DFT results

With r2SCAN molecular dynamics, we obtain for one impact of a neutral 25 eV Ar atom on reconstructed variant of F-bearing amorphous Al2O3 (incident at 90° to the surface plane, undeflected path 1.32 Å from F and 1.45 Å from Al, respectively 0.7 Å above and 0.5 Å below the highest host atom, depth positive below that atom, target temperature 0 K) (remark: one trajectory, not a mean; a learned potential made the glass) a distance from the impinging particle to its closest neighbor after 37 fs of simulation time of 1.81 Å, a distance from the impinging particle to its closest neighbor after 42.1 fs of simulation time of 1.95 Å, a distance from the impinging particle to its closest neighbor after 72.7 fs of simulation time of 2.27 Å, a distance from the impinging particle to its closest neighbor after 108.1 fs of simulation time of 2.38 Å, a distance from the impinging particle to its closest neighbor after 122.8 fs of simulation time of 2.69 Å and a distance from the impinging particle to its closest neighbor after 153.3 fs of simulation time of 3.63 Å.
With r2SCAN molecular dynamics, we obtain for one impact of a neutral 35 eV Ar atom on clean (100) surface of MgO (incident along the normal, aimed at a point 0.1 Å from the middle of the widest gap between the top atoms, on a line that passes 1.40 Å from O at the top and 1.45 Å from Mg at the top, slab at 0 K, depths below the host's highest atom, negative above it) (remark: one trajectory, not a mean) a distance from the impinging particle to its closest neighbor after 30.1 fs of simulation time of 1.79 Å, a distance from the impinging particle to its closest neighbor after 44.3 fs of simulation time of 2.36 Å, a distance from the impinging particle to its closest neighbor after 125 fs of simulation time of 1.93 Å, a distance from the impinging particle to its closest neighbor after 152.3 fs of simulation time of 2.55 Å, a distance from the impinging particle to its closest neighbor after 186 fs of simulation time of 3.48 Å and a distance from the impinging particle to its closest neighbor after 207.9 fs of simulation time of 4.10 Å.
With r2SCAN molecular dynamics, we obtain for one impact of a neutral 15 eV Ar atom on Cl-terminated Si0.5Ge0.5(100)-(2×1) (one Cl per dimer atom) (impinging along the normal, 0.1 Å off the middle of the widest gap between top atoms, lateral distances 1.85 Å to Ge sitting 1.2 Å below the top and 0.23 Å to Ge sitting 2.5 Å below the top, 0 K slab, depths referenced to the host's top atom (positive below, negative above)) (remark: one trajectory, not a mean) a distance from the impinging particle to its closest neighbor after 48.1 fs of simulation time of 2.72 Å, a distance from the impinging particle to its closest neighbor after 56.2 fs of simulation time of 2.38 Å, a distance from the impinging particle to its closest neighbor after 71.6 fs of simulation time of 1.87 Å, a distance from the impinging particle to its closest neighbor after 101.1 fs of simulation time of 2.70 Å, a distance from the impinging particle to its closest neighbor after 155.1 fs of simulation time of 2.95 Å and a distance from the impinging particle to its closest neighbor after 191.1 fs of simulation time of 3.18 Å.
Calculations on one impact of a neutral 50 eV Ar atom on F/Si(100) at a coverage of 13.5 atoms/nm² (starting from the clean p(2×2) buckled-dimer surface) (impinging along the normal, 0.1 Å off the middle of the widest gap between top atoms, lateral distances 1.44 Å to F sitting 0.5 Å below the top and 0.89 Å to Si sitting 3.5 Å below the top, 0 K slab, depths referenced to the host's top atom (positive below, negative above)) with r2SCAN molecular dynamics (remark: one trajectory, not a mean) yield a distance from the impinging particle to its closest neighbor after 0.8 fs of simulation time of 3.25 Å, a distance from the impinging particle to its closest neighbor after 5 fs of simulation time of 2.89 Å, a distance from the impinging particle to its closest neighbor after 9.2 fs of simulation time of 2.65 Å, a distance from the impinging particle to its closest neighbor after 13.4 fs of simulation time of 2.14 Å, a distance from the impinging particle to its closest neighbor after 17.7 fs of simulation time of 1.78 Å and a distance from the impinging particle to its closest neighbor after 22.2 fs of simulation time of 1.75 Å.
With r2SCAN molecular dynamics, we obtain for one impact of a neutral 25 eV H atom on rearranged amorphous Si3N4 with F and NH (0° incidence, line of flight 1.77 Å from H located 0.7 Å above the top and 1.30 Å from N located at the top, surface temperature 0 K, depths relative to the host's highest atom, below positive) (remark: one trajectory, not a mean; a learned potential made the glass) a distance from the impinging particle to its closest neighbor after 0.1 fs of simulation time of 2.83 Å, a distance from the impinging particle to its closest neighbor after 1 fs of simulation time of 2.37 Å, a distance from the impinging particle to its closest neighbor after 2 fs of simulation time of 2.01 Å, a distance from the impinging particle to its closest neighbor after 2.9 fs of simulation time of 1.62 Å, a distance from the impinging particle to its closest neighbor after 3.8 fs of simulation time of 1.36 Å and a distance from the impinging particle to its closest neighbor after 4.8 fs of simulation time of 1.18 Å.
Calculations on one impact of a neutral 50 eV Ar atom on bare α-quartz SiO2(0001), closed by siloxane bridges (incident along the normal, aimed at a point 0.1 Å from the highest Si atom, on a line that passes 1.57 Å from O at the top and 1.51 Å from O 0.1 Å below the top, slab at 0 K, depths below the host's highest atom, negative above it) with r2SCAN molecular dynamics (remark: one trajectory, not a mean) yield a distance from the impinging particle to its closest neighbor after 0.8 fs of simulation time of 3.49 Å, a distance from the impinging particle to its closest neighbor after 5 fs of simulation time of 2.93 Å, a distance from the impinging particle to its closest neighbor after 9.2 fs of simulation time of 2.41 Å, a distance from the impinging particle to its closest neighbor after 13.6 fs of simulation time of 1.82 Å, a distance from the impinging particle to its closest neighbor after 18.9 fs of simulation time of 1.35 Å and a distance from the impinging particle to its closest neighbor after 20.1 fs of simulation time of 1.38 Å.